PBE+D3(BJ) predicts that tetragonal platinum dibismuthide [I4/mmm] (+2% biaxial strain in (001), no Poisson relaxation) has a mean nearest-neighbor separation of 2.992 angstrom, a shortest Bi nearest-neighbour distance of 2.992 angstrom and a longest Bi–X distance (X = first-shell neighbor) of 2.992 angstrom.
DFT-LDA gives a sheet of MoReSe4 (on the lattice of MoReS4) a mean nearest-neighbor separation of 2.488 angstrom, a vertical height h between the lowest and highest atoms of 3.668 angstrom and an average nearest-neighbor distance at the 3-coordinate Se site of 2.503 angstrom.
GGA-PBEsol gives rhombohedral bismuth manganite [R3c] (with the lattice vectors of BiNiO3) a mean nearest-neighbor separation of 2.018 angstrom and an average nearest-neighbor distance at the 6-coordinate Mn site of 1.946 angstrom.
GGA-PBEsol predicts that monoclinic tungsten diphosphide (uniaxial strain ∥ [010]: +1.6%, transverse dimensions constant) has a mean nearest-neighbor separation of 2.388 angstrom, a shortest P nearest-neighbour distance of 2.200 angstrom and a longest P–X distance (X = first-shell neighbor) of 2.765 angstrom.